Computed values

RPBE//rev-vdW-DF2 run on CCCC* dissociation to 2 C2* on the Si termination of TaSi₂(101̄2) (remark: not checked against measurements) finished: ΔE of reaction with adsorbates at infinite separation = 0.87 eV
HSE06-D3(BJ)//r²SCAN+rVV10 run on non-crystalline SiO₂ with 4.1 surface OH groups per square nanometer, reaction O-H* + Mo(PhEt)2 → O-Mo(PhEt)(PhEt·H)* (Mo(PhEt)2 = bis(ethylbenzene)molybdenum) at a full inhibitor layer of trimethoxy(propyl)silane (bound by Si(nPr)(OMe)3 + H* → SiC5H13O2* + CH4O; 2.8 per nm²), 1.45 nm² surface unit cell (remark: not checked against measurements; one patch of a glass that a learned potential made; the slab has a lower form) finished: ΔE_rxn (separated reactants → adsorbed products) = 2.69 eV
r²SCAN+rVV10//rev-vdW-DF2 run on dissociation of adsorbed C₂H₅ into adsorbed CH₃ and CH₂ on Ni/Si-terminated NiSi(010) (lattice parameters b < a < c) (remark: not checked against measurements) finished: ΔE of reaction with adsorbates at infinite separation = -0.57 eV
optB88-vdW//rev-vdW-DF2 run on the reaction Mo(N(CH3)2)2* + H* → Mo(N(CH3)2)* + HN(CH3)2* on Si-terminated tetragonal MoSi2(112) (remark: this method puts whole depositions too far uphill) finished: ΔE of reaction with adsorbates at infinite separation = 0.71 eV
optB88-vdW//rev-vdW-DF2 run on SiClCH₃(a) → SiCH₃(a) + Cl(a) on the Si-terminated (101̄2) face of NbSi₂ (remark: not checked against measurements) finished: ΔE of reaction with adsorbates at infinite separation = -0.76 eV
r²SCAN on r²SCAN+rVV10 geometries run on amorphous GeSe2, reaction Se-Se + HF → Se-F + H-Se of one molecule with one Se-Se bond, at one 2.36 Å bond picked as typical, with the attacked Se bonded to 1 Se and 1 Ge, and the leaving Se to 1 Ge and 1 Se at an angle of 98° to the bond (remark: the same calculation in r2SCAN+rVV10 missed its lab check on reaction energies; a learned potential made the glass; the attacked bond doesn't fully break) finished: overall reaction energy from the free gas molecule and guest-free glass to the product (negative if downhill) = 1.23 eV
rev-vdW-DF2//r²SCAN+rVV10 run on Re(0001) with 5.7 Cl per nm² on its terrace, etch step *ReCl4 + *Cl → ReCl5(g) (the Re is an adatom, and takes Cl from the terrace), 1.05 nm² cell (remark: not checked against measurements; the open-shell product is less sure) finished: energy change of reaction through to fully separated products = 4.24 eV
r²SCAN+rVV10 run on clean (111) facet of Cu, reaction [C4H9S]* + Hf(OtBu)4 → OtBu* + [C4H9S]Hf(OtBu)3* (Hf(OtBu)4 = tetrakis(tert-butoxo)hafnium) at a full inhibitor layer of butanethiol (bound by BuSH → C4H9S* + ½ H2; 6.1 per nm²), less one molecule per cell,, 1.48 nm² surface unit cell (remark: not checked against measurements; a product has no bond to the surface, and might desorb; a surface atom is drawn up, over an unknown barrier) finished: ΔE_rxn (separated reactants → adsorbed products) = 2.32 eV
rev-vdW-DF2 run on the reaction C2H2* → 2 CH* on Si-terminated PtSi(011) (axes b < a < c) (remark: not checked against measurements; the surface itself rearranges) finished: ΔE of reaction with adsorbates at infinite separation = 1.86 eV
r²SCAN+rVV10 run on OH/H₂O-terminated AlN(0001) (3:1 ratio, one ligand on every top Al), etch step *Al + *OH + HF(g) → *Al-F + H2O(g) (HF turning OH into H2O), surface unit cell of 1.00 nm² (remark: not checked against measurements; the polar slab has an unscreened field; the surface is metastable, as it has a lower form) finished: ΔE_r from isolated reactants to desorbed products = -0.54 eV, energy of the adsorbed product state with respect to the separated reactants = -0.88 eV, product desorption energy = 0.35 eV
rev-vdW-DF2 run on C6* chain scission to CCCC* and C2* over Al-terminated Al₃Ta(110), chain-C6: a chain of bare carbon atoms (remark: not checked against measurements) finished: ΔE of reaction with adsorbates at infinite separation = 0.33 eV
optB88-vdW//r²SCAN+rVV10 run on clean (110) facet of Mo, reaction C2H3O* → CH3* + CO* at a full inhibitor layer of acetic acid (bound by AcOH → C2H3O* + O* + ½ H2; 3.9 per nm²), 1.54 nm² surface unit cell (remark: r2SCAN+rVV10 missed its lab check on layers' densities and losses; the products may lie far above their lowest places) finished: reaction energy to the adsorbed products = 0.97 eV
r²SCAN+rVV10//rev-vdW-DF2 run on CH₃OH* ⟶ CH₂OH* + H* at the Si-terminated (011) facet of RhSi (MnP structure type, lattice constants b < a < c) (remark: not checked against measurements) finished: ΔE of reaction with adsorbates at infinite separation = 0.30 eV
rev-vdW-DF2 run on the reaction BH2N(C(CH3)(NCH3))(CH3)* → Me-amd* + BH2* on Rh(111), Me-amd: N,N'-dimethylacetamidinate (remark: not checked against measurements) finished: ΔE of reaction with adsorbates at infinite separation = 0.39 eV
r²SCAN+rVV10 run on clean GaN(0001) with N adatoms, strained by +3.0% in its plane, reaction 2 N (adatoms) → N2(g) (desorption of a group V dimer) at two adatoms in neighbouring hollows (bare N and bare N), not counting the cost of moving one adatom there from the 2×2 pattern, 1.11 nm² cell (remark: not checked against measurements; the surface rearranged as it relaxed) finished: net reaction energy to the desorbed, separated products = 0.03 eV
RPBE//rev-vdW-DF2 run on the reaction SiCl2F2* → SiCl2F* + F* on Si-terminated IrSi(011) (axes b < a < c) (remark: not checked against measurements) finished: ΔE of reaction with adsorbates at infinite separation = -1.15 eV